formula	space group	system	method	remark	result
o-HfO$_2$	No. 29	fluorine–titanium defect pair (FO–TiHf), charge -1, spin 1, on the O site with 3 Hf at a mean 2.10 Å, about C1 symmetry, nucleus: Hf with 7 O at 2.06 to 2.22 Å, 3.37 Å from the atom with the most spin	HSE06	the electron may be partly the host's own	Voronoi spin population of the atom 0.008 electrons; d-projected spin magnetization within the atom's PAW sphere 0.007 electrons
4H-SiC	P63mc	O on C's site next to Si on C's site, 4H polytype, charge +1, spin 1/2, on the hexagonal site of C and the quasi-cubic site of C, about Cs symmetry, nucleus: Si with 4 C at 1.86 to 1.90 Å, 3.1 Å from the atom with the most spin, mean of 2 alike	DD-PBE0 on HSE06 geometries	this charge is never the stable one	Voronoi spin population of the atom 0.008 electrons